## Hg7Cu in Cmmm
AM05 results
density of states within about 0.2 eV of the Fermi level: 0.315 states/eV per atom

## CeZrSbO6 in P312
PBEsol+SOC results
density of states within about 0.2 eV of the Fermi level: 0.713 states/eV per atom
largest spin moment on one atom: 0.729 μB
largest orbital moment on one atom, in size: 0.736 μB

## Rh4AgCu in Amm2
vdW-DF-C09 results
density of states within about 0.2 eV of the Fermi level: 1.720 states/eV per atom

## Ni4In in Imma
TASK results
density of states within about 0.2 eV of the Fermi level: 0.823 states/eV per atom
spin polarisation near the Fermi level: -51.82 %
largest spin moment on one atom: 0.508 μB

## Re3Ru in Imm2, -2.4% uniaxial strain along [001]
r²SCAN results
density of states within about 0.2 eV of the Fermi level: 0.700 states/eV per atom
mean Fermi velocity: 5.125 10⁵ m/s
energy relative to the unstrained cell: 13.98 meV/atom
uniaxial stress, positive in tension: -12.97 GPa

## Sr2Mn2CP2 in C2/m
rev-vdW-DF2 results
density of states within about 0.2 eV of the Fermi level: 0.652 states/eV per atom

## TiMoCo6 in P-6m2, (0001) plane strained biaxially by -2%
LDA results
density of states within about 0.2 eV of the Fermi level: 0.929 states/eV per atom

## L10 VRh, at a pressure of 6 GPa
rMS-RPBEl results
density of states within about 0.2 eV of the Fermi level: 1.027 states/eV per atom
mean Fermi velocity: 4.555 10⁵ m/s

## Mn2Pd3Ni in C2/m, -1.6% uniaxial strain along [010]
optPBE-vdW results
density of states within about 0.2 eV of the Fermi level: 0.666 states/eV per atom
spin polarisation near the Fermi level: -33.22 %
largest spin moment on one atom: 3.813 μB

## Y2Ni2Ga3 in C2/m, +1.5% shear strain between [010] and [001]
vdW-DF-C09 results
density of states within about 0.2 eV of the Fermi level: 0.713 states/eV per atom

## SbBSe in R-3m
r²SCAN+rVV10 results
density of states within about 0.2 eV of the Fermi level: 0.125 states/eV per atom

## Ta2Mo5 in R-3m
mBEEF results
density of states within about 0.2 eV of the Fermi level: 0.454 states/eV per atom

## Rh2VAl in Fm-3m
LDA results
density of states within about 0.2 eV of the Fermi level: 1.420 states/eV per atom
mean Fermi velocity: 1.879 10⁵ m/s
spin polarisation near the Fermi level: 44.08 %
largest spin moment on one atom: 0.840 μB

## Ni6InSb in P4/mmm
HSE06 results
density of states within about 0.2 eV of the Fermi level: 0.413 states/eV per atom

## 1T-titanium disulphide
LDA (VWN) results
density of states within about 0.2 eV of the Fermi level: 0.184 states/eV per atom
mean Fermi velocity: 2.885 10⁵ m/s

## Pt2Te3 in R-3m
HSE06+D3(BJ) results
density of states within about 0.2 eV of the Fermi level: 0.197 states/eV per atom

## FeCoPI, 2D sheet, biaxially strained in plane by +1%
rSCAN results
density of states within about 0.2 eV of the Fermi level: 0.605 states/eV per atom

## Co2InGe in Fm-3m
HSE06 results
density of states within about 0.2 eV of the Fermi level: 0.291 states/eV per atom
spin polarisation near the Fermi level: -35.53 %
largest spin moment on one atom: 1.166 μB

## HfPo in P63/mmc
WC results
density of states within about 0.2 eV of the Fermi level: 0.366 states/eV per atom

## BeZnPb2As4 in I-42m, using the BeZnSn2As4 cell parameters
LDA results
density of states within about 0.2 eV of the Fermi level: 0.076 states/eV per atom

## Hf3ZrO2Te2 in P3m1, on the lattice of Hf3ZrC2Te2
rSCAN results
density of states within about 0.2 eV of the Fermi level: 0.542 states/eV per atom

## Ti4N5 in C2/m, using the Zr4N5 cell parameters
PBEsol results
density of states within about 0.2 eV of the Fermi level: 0.366 states/eV per atom

## MnGaAl3 in Imma, no spin
PBEsol results
density of states within about 0.2 eV of the Fermi level: 0.549 states/eV per atom
energy relative to the ferromagnetic start: 10.54 meV per Mn atom

## Co2AlSi2 in P-3m1, -2% biaxial strain in the (0001) plane
PBEsol results
density of states within about 0.2 eV of the Fermi level: 0.270 states/eV per atom
energy relative to the unstrained cell: 11.88 meV/atom
mean in-plane stress, positive in tension: -8.049 GPa

## Ca2Fe2Cu in Immm
PBEsol+SOC results
remark: not the ground state
density of states within about 0.2 eV of the Fermi level: 1.121 states/eV per atom
largest spin moment on one atom: 2.281 μB
largest orbital moment on one atom, in size: 0.059 μB

## ReW2S2Se4 in P3m1, on the lattice of ReTi2S2Se4
TASK results
density of states within about 0.2 eV of the Fermi level: 0.169 states/eV per atom

## FeNi5 in Pmmm
LDA results
density of states within about 0.2 eV of the Fermi level: 1.179 states/eV per atom
spin polarisation near the Fermi level: -69.13 %
largest spin moment on one atom: 2.631 μB

## WHf2Se3Te3 in Cm, at a pressure of 4 GPa
r²SCAN+rVV10 results
density of states within about 0.2 eV of the Fermi level: 0.422 states/eV per atom
shear modulus (Hill average): 34.26 GPa
Young's modulus (Hill average): 86.44 GPa
Poisson's ratio (Hill average): 0.262

## metallic silver
rMS-RPBEl results
density of states within about 0.2 eV of the Fermi level: 0.264 states/eV per atom
mean Fermi velocity: 14.26 10⁵ m/s

## TaV2 in Cmmm
PBEsol results
density of states within about 0.2 eV of the Fermi level: 1.608 states/eV per atom

## Hf2PtSi2 in C2/m
LDA results
density of states within about 0.2 eV of the Fermi level: 0.452 states/eV per atom

## Ca2YSe3 in P-3m1
LDA results
density of states within about 0.2 eV of the Fermi level: 0.249 states/eV per atom